DFT-PBEsol run on NiTaO4 (I41md) finished: reciprocal of the direction-averaged inverse hole effective mass = 0.847 m_0, isotropic shear modulus μ (Hill approximation) = 89.35 GPa, Hill-averaged Young's modulus = 233.9 GPa, C11 = 383.3 GPa, C12 = 34.50 GPa, C13 = 160.5 GPa
DFT-PBEsol run on (001) CoRb2F4 surface (I4/mmm), 20.5 Å film finished: D(E) averaged from about 0.2 eV below to about 0.2 eV above E_F = 0.753 states/eV per atom, spin polarisation in the vicinity of the Fermi level = -100 %, largest local magnetic moment (spin contribution) = 2.615 Bohr magnetons